First-principles data

compound	space group	case	method	mean specific surface energy [J m⁻²]	mean tensile surface stress averaged over in-plane directions [N/m]
GaTi2V2Se8	Imm2	(001) surface, ending in 2 Se over 2 Se and 2 Ti and, on the other side, ending in 2 Se over 2 Se and 2 V	r2SCAN meta-GGA	0.32	1.2